{"compound": "amorphous SiO₂ surface with 4.1 OH groups per nm²", "system": "band of the Si-O stretch of OH bonded to Si (mixed with the motion of the slab's own bonds; the lower in wavenumber of 2 such; 2 modes per cell) at the reacting site before the step O-H* + O-HfCl3* → (O)2HfCl2* + HCl (earlier: HfCl4 binds at O-H and loses Cl as HCl), in-plane cell area of 1.5 nm²", "method": "r²SCAN+rVV10", "remark": "such values missed their lab check in r2SCAN+rVV10; one small patch, and a learned potential made the glass", "ν̃_harm of the band's lowest-wavenumber component [1/cm]": 972, "position of the band's highest-lying mode in the harmonic approximation [1/cm]": 1001, "harmonic wavenumber ν̃ probed by a surface-normal electric field [1/cm]": 986, "band position (harmonic, electric vector parallel to the surface) [1/cm]": 972}
{"compound": "AlNi", "space_group": "Pm-3m, No. 221", "system": "freestanding NW (wire axis ∥ [111], D = 0.85 nm), 24-atom Al₁₂Ni₁₂ repeat unit", "method": "RPBE on rescaled r²SCAN geometries", "remark": "this method missed its lab check on elements' work functions", "electron work function [eV]": 4.45}
{"compound": "diamond-cubic Ge", "space_group": "Fd-3m, No. 227", "system": "substitutional zirconium (Zr_{Ge}), neutral, Zr relaxed off-center, defect concentration 1 × 10²⁰ cm⁻³, 300 K, RTA", "method": "r²SCAN + T-matrix and Boltzmann transport", "remark": "this method missed its lab check", "phonon frequency at 50% thermal conductivity accumulation [THz]": 0.93, "phonon mean free path Λ corresponding to a normalized cumulative thermal conductivity of 50% [nm]": 840}
{"compound": "oxygen vacancy (V_O) in amorphous indium gallium zinc oxide with In:Ga:Zn = 3:1:2", "system": "168-atom cell, configuration 5, Fermi energy at the conduction band edge, ½O₂ reference", "method": "HSE06 (relaxed in HSE06)", "remark": "a learned potential made the glass; not checked against measurements", "ΔEf of the most stable configuration among the sites, q = +2 [eV]": 1.91, "ΔEf of the most stable configuration among the sites, q = 0 [eV]": 2.39}
{"compound": "bare monoclinic HfO2(001)", "system": "surface Hf atom (bonded to 6 O; 0.9 Å below the adsorbate-free surface's top heavy atom) beside reacted acetylacetone (enol) (split into C5H7O2 (on Hf) and H (on O)), coverage 0.95 per nm²", "method": "HSE06 ΔSCF on r²SCAN+rVV10 geometries", "remark": "its lab check passed, but had no case like this; the surface is metastable, as it has a lower form; its calibration, in a metal, may not carry over; other products may be lower; less sure for a transition metal in a compound", "Hf 4f7/2 BE (vs. E_vac of the adsorbate-free surface, one-point calibration to experiment) [eV]": 22.02}
{"compound": "AuLa₂", "space_group": "Pnma, No. 62", "system": "r²SCAN geometry, b < a < c setting", "method": "LAK + Boltzmann transport with a constant mean free path", "remark": "the same calculation in r2SCAN missed its lab check; a component's sign depends on the scattering that is assumed; so anisotropic that a polycrystal's value can lie far from the mean", "ordinary Hall coefficient R0 at 295 K in a weak field parallel to a (negative for electron-like carriers) [×10⁻¹⁰ m³/C]": 0.954, "low-field Hall coefficient R0 for H ∥ b at T = 295 K [×10⁻¹⁰ m³/C]": 6.61, "ordinary weak-field Hall coefficient at 295 K with the field along the c axis (negative for electron-like carriers) [×10⁻¹⁰ m³/C]": -0.377, "direction-averaged ordinary low-field Hall coefficient RH at 295 K (negative for electrons) [×10⁻¹⁰ m³/C]": 2.40}
{"compound": "gas-phase reaction SnCl(NMe2)3 → Sn(NMe2)3 + Cl", "method": "a collision-limit estimate on ωB97M(2)//PBE0-D3(BJ)", "remark": "not checked against measurements", "upper-limit estimate of log10(k∞ / s⁻¹) at T = 200 °C": -24.4, "upper-limit estimate of log10(k∞ / s⁻¹) at T = 300 °C": -17.1, "upper-limit estimate of log10(k∞ / s⁻¹) at T = 400 °C": -12.0}
{"compound": "interstitial H in amorphous In-Zn oxide (In:Zn = 1:2)", "system": "mean over samples", "method": "DD-PBE0", "remark": "a learned potential made the glass; not checked against measurements; some of its traps are shallow in r2SCAN, and may ionise in a larger cell", "trap depth below EC of the (+1/-1) level, with the energetically preferred site taken for each charge [eV]": -0.49}